First-principles data

Formula & Space group & Theory & Elastic stiffness coefficient c33 [GPa] & Elastic stiffness coefficient c44 [GPa] & VRH Poisson's ratio & Hardness (Vickers, empirical estimate) [GPa] & Polycrystalline longitudinal elastic wave velocity vl [km/s] & Speed of sound (shear waves, polycrystal) [km/s] \\
\hline
B2AsP & #115 & r²SCAN & 324.8 & 175.2 & 0.128 & 23.30 & 9.293 & 6.068 \\